Calculated properties

wurtzite ZnO [P63mc], Ta on Zn's site, charge +3, no free-carrier scattering, 1e20 defects/cm³ / r2SCAN + T-matrix and Boltzmann transport (remark: this method missed its lab check on dopants that give free carriers) / mode-averaged phonon scattering rate at 1.5 THz due solely to defect-induced mass disorder 6.9 ns⁻¹ / mode-averaged phonon scattering rate at 2 THz due solely to defect-induced mass disorder 57 ns⁻¹ / mode-averaged phonon scattering rate at 3 THz due solely to defect-induced mass disorder 29 ns⁻¹ / mode-averaged phonon scattering rate at 4 THz due solely to defect-induced mass disorder 25 ns⁻¹
zinc-blende InP, Ta replacing In, N_defect = 1e20 cm^-3, charge state +2, free-carrier scattering omitted / HSE06 (partly with r2SCAN force constants) + T-matrix and Boltzmann transport (remark: the same calculation in r2SCAN missed its lab check on dopants that give free carriers; from a small supercell, whose images affect the defect strongly) / mode-averaged phonon scattering rate at 0.5 THz due solely to defect-induced mass disorder 0.016 ns⁻¹ / mode-averaged phonon scattering rate at 1 THz due solely to defect-induced mass disorder 0.45 ns⁻¹ / mode-averaged phonon scattering rate at 1.5 THz due solely to defect-induced mass disorder 8.9 ns⁻¹ / mode-averaged phonon scattering rate at 2 THz due solely to defect-induced mass disorder 24 ns⁻¹ / mode-averaged phonon scattering rate at 3 THz due solely to defect-induced mass disorder 12 ns⁻¹
4H-SiC [P6₃mc], Zn replacing Si, polytype 4H, site Si(h), charge state 0, 2 unpaired e⁻, defect conc. 1E20/cm³ / HSE06 (partly with r2SCAN force constants) + T-matrix and Boltzmann transport (remark: the same calculation in r2SCAN missed its lab check; leaves out scattering by the defect's spin or reorientation; rough, as its electronic state depends on the k-points) / mode-averaged phonon scattering rate at 2 THz due solely to defect-induced mass disorder 0.14 ns⁻¹ / mode-averaged phonon scattering rate at 3 THz due solely to defect-induced mass disorder 0.85 ns⁻¹ / mode-averaged phonon scattering rate at 4 THz due solely to defect-induced mass disorder 3.6 ns⁻¹ / mode-averaged phonon scattering rate at 6 THz due solely to defect-induced mass disorder 56 ns⁻¹ / mode-averaged phonon scattering rate at 8 THz due solely to defect-induced mass disorder 120 ns⁻¹ / mode-averaged phonon scattering rate at 12 THz due solely to defect-induced mass disorder 53 ns⁻¹
β-Ga₂O₃, C replacing O, threefold-coordinated O site with two tetrahedral Ga neighbors, neutral charge state, C relaxed off-center, defect concentration 1×10²⁰ cm⁻³ / r2SCAN + T-matrix and Boltzmann transport (remark: this method missed its lab check; the longest shear waves are probably too slow) / mode-averaged phonon scattering rate at 1 THz due solely to defect-induced mass disorder 0.00024 ns⁻¹